First-principles data

| crystal | space group | case | theory | remark | result |
|---|---|---|---|---|---|
| ThOPo | P4/nmm, #129 | - | r2SCAN+D3(BJ) | - | lattice parameter along the a axis 4.064 Å; lattice parameter c 9.070 Å; density 10.13 g/cm3; average nearest-neighbor distance 2.726 Å; average interlayer spacing 9.070 Å |
| HfPtAl | P-62m, #189 | (10-10)-oriented surface, 12.3 Å film | PBEsol | - | E_vac − EF 4.1 eV |
| TiVRuSn | F-43m | (110) surface, 6.7 Å film | PBEsol | - | electronic density of states near the Fermi level (within about 0.2 eV) 0.936 states/eV per atom; spin polarisation in the vicinity of the Fermi level 29.14 %; highest spin moment of any atom 2.196 μ_B |
| ScTlGeCl6 | - | (11-20) film, about 10 Å thick (on the ordered crystal's own axes) | HSE06 | - | E_vac − E_CBM 3.0 eV |
| ZrSn4S10 | C2/m, #12 | atomically thin sheet, 1 layer | r2SCAN+D3(BJ) | - | E_vac − E_CBM 5.7 eV |
| TaRhCoZn | I-4m2, #119 | - | PET-OMat-S (machine-learned potential) | without LO-TO splitting | highest Γ-point phonon frequency 209 cm-1 |
| Ti6Fe2CoIr3 | I4mm, #107 | - | r2SCAN+rVV10 | - | net magnetic moment μ 0.3 μ_B/atom |
| BaSrIn | F-43m | (110) surface, 11.5 Å film | PBEsol | - | theoretical electronic band gap 0.0 eV |
| PtPdAuGa | P4mm, #99 | - | PBEsol | - | V/N 15 Å3/atom |
| Au3Ag | I4/mmm | - | mBEEF | doubtful: it includes the strain energy of another functional's geometry | formation enthalpy -0.1 eV per atom |
| V3Te2 | I4/mmm, #139 | atomically thin sheet, 1 layer | LDA | - | electronic density of states near the Fermi level (within about 0.2 eV) 0.729 states/eV per atom |
| Ir2In3 | - | thin (0001)-oriented layer, about 11 Å thick | rev-vdW-DF2 | - | E_vac − EF 4.6 eV |
| LiPd2 | Fd-3m, #227 | neutral Pd vacancy defect, 24-atom cell, Li-rich | WC | doubtful: it includes the strain energy of another functional's geometry | formation energy 1.4 eV |
| Zn3Cd5Te8 | P1, #1 | - | bond-order (force field) | doubtful: it relaxed to a cell whose proportions differ from the given one's by over 8% | isotropic aggregate VS 1.171 km/s; elastic Debye temperature θD 116.1 K |
| TaMo3Se8 | Pm, #6 | atomically thin sheet, 2 layers | HSE06 | - | theoretical electronic band gap 0.0 eV |
| InAl9Sb10 | P1 | Mg substituting for Al (site 9 of 9), 1 in 18 | SCAN+rVV10 | - | substitution energy 0.4 eV |
| Hf3ZrTiN5 | R3m, #160 | neutral N vacancy defect (site 2 of 5), 40-atom cell, from the pure elements | r2SCAN+SOC | doubtful: it includes the strain energy of another functional's geometry | formation energy 3.5 eV |
| ScTi2Pt9 | P4/mmm, #123 | neutral H in an interstitial position, 24-atom cell | r2SCAN | - | electronic density of states near the Fermi level (within about 0.4 eV) 0.315 states/eV per atom |
| Ti4In2CO | P-3m1, #164 | B substituting for C, 1 in 4 | r2SCAN | - | electronic density of states near the Fermi level (within about 0.4 eV) 0.580 states/eV per atom |
| Ca2Pt3PdSi4 | C222, #21 | - | optB88-vdW | - | electronic density of states near the Fermi level (within about 0.4 eV) 0.422 states/eV per atom |
| TaSn3S8 | P-3m1 | neutral Ta-on-Sn antisite (site 1 of 2), 36-atom cell, from the pure elements | PET-OMAD-S (machine-learned potential) | doubtful: it includes the strain energy of another functional's geometry | formation energy -1.7 eV |
| Nb10FeCo | I4/mmm, #139 | - | PBEsol | - | electronic density of states near the Fermi level (within about 0.4 eV) 1.052 states/eV per atom; spin polarisation in the vicinity of the Fermi level 1.37 %; highest spin moment of any atom 0.611 μ_B; mixing enthalpy with respect to P4/mmm Nb5Fe and P4/mmm Nb5Co 3.344 meV atom⁻¹ |
| M-type GdTaO4 | - | Ru substituting for Ta, 1 in 4 | CAM-B3LYP | doubtful | theoretical largest energy gap near the Fermi level 5.606 eV |
| Ti2NbCN2 | I4/mmm, #139 | - | r2SCAN-L | doubtful: it includes the strain energy of another functional's geometry | formation enthalpy -1.4 eV per atom |